{"formula": "rutile titanium dioxide", "sg": "P42/mnm, tetragonal", "case": "Ru_Ti center, charge +1, spin 3/2, about D2h symmetry, nucleus: Ti with 6 O at 1.90 to 2.00 Å, 3.01 Å from the atom with the most spin, mean of 2 alike", "xc": "r2SCAN on HSE06 geometries", "remark": "hardly checked against measurements for such a metal; in a test radical the isotropic part was over 25% off the all-electron value", "A_iso(⁴⁷Ti) [MHz]": -3.90, "⁴⁷Ti anisotropic hyperfine coupling b (A∥ = a + 2b) [MHz]": -0.46}